Simulation summary

amorphous SiO2 (low density), reaction Si-O + H2 → Si-H + H-O of one molecule with one Si-O bond, product of attack on a representative 1.62 Å Si–O bond, attacked Si initially coordinated by 4 O, leaving O by 2 Si at 129° to that bond; r2SCAN+rVV10 (remark: the glass is a bond-switching model); net atomic charge on the attacked Si (Bader) 3.13 e; Bader charge of the leaving oxygen -1.46 e; Bader charge of the molecule-derived attacking H -0.66 e; QTAIM charge of the transferred H atom 0.66 e
organosilicate glass (SiCOH) with one methyl group to three Si (modelled as Si30C10O55H30), reaction Si-CH3 + CH3OH → Si-OCH3 + CH4 of one molecule with one Si-CH3 bond, at one 1.84 Å bond picked as typical, with the attacked Si bonded to 3 O and 1 C, and the leaving C to 3 H and 1 Si at angles of 109°, 111° and 112° to the bond, in the product; r2SCAN+rVV10 (remark: the glass is a bond-switching model); net atomic charge on the attacked Si (Bader) 3.26 e; net Bader charge on the reacting molecule's O -1.40 e
Si22C22O33H66 model of organosilicate glass (SiCOH) with a methyl-to-silicon ratio of 1, reaction Si-O + CH3OH → Si-OCH3 + H-O of one molecule with one Si-O bond, product structure, for one Si–O bond (1.63 Å, Si–O–Si angle 132°) chosen for a low-lying TS, with 3 O and 1 C around the attacked Si and 2 Si around the leaving O; r2SCAN+rVV10 (remark: the glass is a bond-switching model); net atomic charge on the attacked Si (Bader) 3.14 e; Bader charge of the leaving oxygen -1.48 e; net Bader charge on the reacting molecule's O -1.40 e; QTAIM charge of the transferred H atom 0.66 e
hydrogenated amorphous silicon carbide (SiC:H) with 42% H (modelled as Si40C44H60), reaction Si-Si + CH3OH → Si-OCH3 + H-Si of one molecule with one Si-Si bond, at one 2.38 Å bond picked as typical, with the attacked Si bonded to 3 C and 1 Si, and the leaving Si to 3 C and 1 Si at angles of 97°, 109° and 115° to the bond, before the molecule comes; r2SCAN+rVV10 (remark: the glass is a bond-switching model); net atomic charge on the attacked Si (Bader) 2.13 e; Bader charge of the leaving silicon 2.03 e
amorphous hydrogenated silicon carbonitride (a-SiCN:H) containing 21 at.% hydrogen (Si46N32C26H28 model), reaction Si-H + HBr → Si-Br + H2 of one molecule with one Si-H bond, at one 1.49 Å bond picked for a low transition state, with the attacked Si bonded to 1 H and 3 C, and the leaving H to 1 Si, in the product; r2SCAN+rVV10 (remark: the glass is a bond-switching model); net atomic charge on the attacked Si (Bader) 2.67 e; net Bader charge on the reacting molecule's Br -0.70 e
amorphous Si4O5N2 network, reaction Si-N + HCl → Si-Cl + H-N of one molecule with one Si-N bond, at one 1.71 Å bond picked as typical, with the attacked Si bonded to 1 O and 3 N, and the leaving N to 3 Si at angles of 113° and 119° to the bond, before the molecule comes; r2SCAN+rVV10 (remark: a learned potential made the glass); net atomic charge on the attacked Si (Bader) 3.13 e; Bader charge of the leaving nitrogen -2.32 e
amorphous MgSiO3 network, reaction Si-O + HCl → Si-Cl + H-O of one molecule with one Si-O bond, prior to the molecule's approach, one 1.62 Å Si–O bond taken as typical, attacked Si bonded to 4 O, leaving O to 1 Si and 2 Mg angled at 97°, 129° from the bond; r2SCAN+rVV10 (remark: a learned potential made the glass); net atomic charge on the attacked Si (Bader) 3.21 e; Bader charge of the leaving oxygen -1.64 e
SiCO glass without hydrogen (carbon content 9 at.%, represented by Si42C10O64), reaction Si-C + HCl → Si-Cl + H-C of one molecule with one Si-C bond, at one 1.89 Å bond picked as typical, with the attacked Si bonded to 2 O and 2 C, and the leaving C to 4 Si at angles of 82°, 112° and 120° to the bond, at the transition state; r2SCAN+rVV10 (remark: the glass is a bond-switching model); net atomic charge on the attacked Si (Bader) 3.03 e; Bader charge of the leaving carbon -2.40 e; net Bader charge on the reacting molecule's Cl -0.56 e; QTAIM charge of the transferred H atom 0.18 e